DFT results

protonolysis reaction W(OH)₃Cl₂(g) + H₂O(g) → W(OH)₄Cl(g) + HCl(g) by ωB97M-V//ωB97X-D3(BJ) (remark: a structure keeps a stray imaginary mode) → Eckart tunneling factor at the highest transition state (100 °C) 1.3, Eckart tunneling factor at the highest transition state (200 °C) 1.2, Eckart tunneling factor at the highest transition state (300 °C) 1.1, Eckart tunneling factor at the highest transition state (400 °C) 1.1
protonolysis reaction W(OH)₂Br₃(g) + H₂O(g) → W(OH)₃Br₂(g) + HBr(g) by ωB97M-V//ωB97X-D3(BJ) → Eckart tunneling factor at the highest transition state (100 °C) 1.3, Eckart tunneling factor at the highest transition state (200 °C) 1.2, Eckart tunneling factor at the highest transition state (300 °C) 1.1, Eckart tunneling factor at the highest transition state (400 °C) 1.1
gas-phase protolysis Ni(EtCp)2 + HCOOH → Ni(EtCp)(HCOO) + EtCpH, EtCpH: 1-ethylcyclopentadiene by ωB97M-V//ωB97X-D3(BJ) → Eckart tunneling factor at the highest transition state (100 °C) 4.6, Eckart tunneling factor at the highest transition state (200 °C) 2.5, Eckart tunneling factor at the highest transition state (300 °C) 1.9, Eckart tunneling factor at the highest transition state (400 °C) 1.6
the gas-phase protolysis VOCl3 + CH3CH(CH3)OH → VO(CH3CH(CH3)O)Cl2 + HCl by ωB97M-V//ωB97X-D3(BJ) → Eckart tunneling factor at the highest transition state (100 °C) 1.5, Eckart tunneling factor at the highest transition state (200 °C) 1.3, Eckart tunneling factor at the highest transition state (300 °C) 1.2, Eckart tunneling factor at the highest transition state (400 °C) 1.1
gas-phase ligand exchange Ni(acac)2 + Al(CH3)2Cl → Ni(acac)Cl + Al(acac)(CH3)2, acac: acetylacetonate by ωB97M-V//ωB97X-D3(BJ) → Eckart tunneling factor at the highest transition state (100 °C) 1, Eckart tunneling factor at the highest transition state (200 °C) 1, Eckart tunneling factor at the highest transition state (300 °C) 1, Eckart tunneling factor at the highest transition state (400 °C) 1
protonolysis reaction Pt(CH₃)₂(CO)₂(g) + HI(g) → Pt(CH₃)I(CO)₂(g) + CH₄(g) by ωB97M-V//ωB97X-D3(BJ) → Eckart tunneling factor at the highest transition state (100 °C) 2.5, Eckart tunneling factor at the highest transition state (200 °C) 1.7, Eckart tunneling factor at the highest transition state (300 °C) 1.4, Eckart tunneling factor at the highest transition state (400 °C) 1.3
the gas-phase ligand exchange MoO2F2 + BCl3 → MoO2ClF + BCl2F by ωB97M-V//ωB97X-D3(BJ) → Eckart tunneling factor at the highest transition state (100 °C) 1, Eckart tunneling factor at the highest transition state (200 °C) 1, Eckart tunneling factor at the highest transition state (300 °C) 1, Eckart tunneling factor at the highest transition state (400 °C) 1
gas-phase ligand exchange Mo((CH3)3CN)2Cl2 + Si2H6 → MoH((CH3)3CN)2Cl + SiH3SiH2Cl by ωB97M-V//ωB97X-D3(BJ) → Eckart tunneling factor at the highest transition state (100 °C) 1, Eckart tunneling factor at the highest transition state (200 °C) 1, Eckart tunneling factor at the highest transition state (300 °C) 1, Eckart tunneling factor at the highest transition state (400 °C) 1
protonolysis reaction WBr₅(g) + HCOOH(g) → W(HCOO)Br₄(g) + HBr(g) by ωB97M-V//ωB97X-D3(BJ) → Eckart tunneling factor at the highest transition state (100 °C) 1, Eckart tunneling factor at the highest transition state (200 °C) 1, Eckart tunneling factor at the highest transition state (300 °C) 1, Eckart tunneling factor at the highest transition state (400 °C) 1
the gas-phase protolysis Al(CH3)2F + HF → Al(CH3)F2 + CH4 by ωB97M-V//ωB97X-D3(BJ) → Eckart tunneling factor at the highest transition state (100 °C) 1, Eckart tunneling factor at the highest transition state (200 °C) 1, Eckart tunneling factor at the highest transition state (300 °C) 1, Eckart tunneling factor at the highest transition state (400 °C) 1
addition W((CH₃)₃CN)2(N(CH₃)₂)2(g) + NH₃(g) → W((CH₃)₃CNH)((CH₃)₃CN)(N(CH₃)₂)2(NH₂)(g) by ωB97M-V//ωB97X-D3(BJ) → Eckart tunneling factor at the highest transition state (100 °C) 6.3, Eckart tunneling factor at the highest transition state (200 °C) 2.8, Eckart tunneling factor at the highest transition state (300 °C) 2, Eckart tunneling factor at the highest transition state (400 °C) 1.6
the gas-phase protolysis Zn(C2H5)(NH2) + NH3 → Zn(NH2)2 + C2H6 by ωB97M-V//ωB97X-D3(BJ) → Eckart tunneling factor at the highest transition state (100 °C) 10, Eckart tunneling factor at the highest transition state (200 °C) 3.4, Eckart tunneling factor at the highest transition state (300 °C) 2.2, Eckart tunneling factor at the highest transition state (400 °C) 1.7
gas-phase protonolysis of CpRh(butadiene) by PH₃, giving Rh(CH₂CHCHCH₂)(PH₂) and CpH by ωB97M-V//ωB97X-D3(BJ) → Eckart tunneling factor at the highest transition state (100 °C) 1, Eckart tunneling factor at the highest transition state (200 °C) 1, Eckart tunneling factor at the highest transition state (300 °C) 1, Eckart tunneling factor at the highest transition state (400 °C) 1
Pt(CH₃)₂(CO) + CH₃CH₂I → Pt(C₂H₅)(CH₃)₂I(CO) (gas phase, oxidative addition) by ωB97M-V//ωB97X-D3(BJ) → Eckart tunneling factor at the highest transition state (100 °C) 1.1, Eckart tunneling factor at the highest transition state (200 °C) 1, Eckart tunneling factor at the highest transition state (300 °C) 1, Eckart tunneling factor at the highest transition state (400 °C) 1
gas-phase reaction of Rh(Me-amd)(CO)₂ with SiH₂Cl₂ by oxidative addition to form Rh(Me-amd)(SiH₂Cl)Cl(CO)₂, Me-amd: N,N'-dimethylacetamidinate by ωB97M-V//ωB97X-D3(BJ) → Eckart tunneling factor at the highest transition state (100 °C) 1, Eckart tunneling factor at the highest transition state (200 °C) 1, Eckart tunneling factor at the highest transition state (300 °C) 1, Eckart tunneling factor at the highest transition state (400 °C) 1
the gas-phase ligand exchange CrO2Cl2 + Al(N(CH3)2)3 → CrO2(N(CH3)2)Cl + Al(N(CH3)2)2Cl by ωB97M-V//ωB97X-D3(BJ) → Eckart tunneling factor at the highest transition state (100 °C) 1, Eckart tunneling factor at the highest transition state (200 °C) 1, Eckart tunneling factor at the highest transition state (300 °C) 1, Eckart tunneling factor at the highest transition state (400 °C) 1
the gas-phase ligand exchange SiH2I2 + Al(N(CH3)2)3 → SiHI2N(CH3)2 + AlH(N(CH3)2)2 by ωB97M-V//ωB97X-D3(BJ) → Eckart tunneling factor at the highest transition state (100 °C) 1, Eckart tunneling factor at the highest transition state (200 °C) 1, Eckart tunneling factor at the highest transition state (300 °C) 1, Eckart tunneling factor at the highest transition state (400 °C) 1
reaction Ru(C2H5)(C5H5)(CO)2 + TiCl₄ → RuCl(C5H5)(CO)2 + Ti(C₂H₅)Cl₃ in the gas phase by ωB97M-V//ωB97X-D3(BJ) → Eckart tunneling factor at the highest transition state (100 °C) 1, Eckart tunneling factor at the highest transition state (200 °C) 1, Eckart tunneling factor at the highest transition state (300 °C) 1, Eckart tunneling factor at the highest transition state (400 °C) 1
protonolysis reaction WO₂(CH₃O)Cl(g) + CH₃OH(g) → WO₂(CH₃O)₂(g) + HCl(g) by ωB97M-V//ωB97X-D3(BJ) → Eckart tunneling factor at the highest transition state (100 °C) 1.3, Eckart tunneling factor at the highest transition state (200 °C) 1.2, Eckart tunneling factor at the highest transition state (300 °C) 1.1, Eckart tunneling factor at the highest transition state (400 °C) 1.1
the gas-phase oxidative addition Mo(CH2CHCHCH2)2 + NH3 → MoH(CH2CHCHCH2)2(NH2) by ωB97M-V//ωB97X-D3(BJ) → Eckart tunneling factor at the highest transition state (100 °C, singlet path) 2.9, Eckart tunneling factor at the highest transition state (200 °C, singlet path) 1.9, Eckart tunneling factor at the highest transition state (300 °C, singlet path) 1.6, Eckart tunneling factor at the highest transition state (400 °C, singlet path) 1.4